## MgV$_{2}$O$_{4}$ [#88]
r2SCAN+U results
thermal pressure coefficient along the a axis at 300 K: 2.5 MPa/K
temperature derivative of thermal pressure in the b direction at 300 K: 2.5 MPa/K
c-axis thermal pressure coefficient at 300 K: 3.0 MPa/K